According to r²SCAN+rVV10, a bilayer of GaSe-type Ga2SeTe (Se-Ga-Ga-Te from the bottom) on GaSe-type Ga2SeTe (Te-Ga-Ga-Se from the bottom) sliding from AbbA BccB to AbbA CaaC stacking (sites lettered from the bottom, anions in capitals) (remark: not checked against measurements) has an interlayer sliding barrier per unit area of 1.341 meV/Å^2, a C11 (2D, monolayer) of 72.2 N/m and a C12 (2D, monolayer) of 17.4 N/m.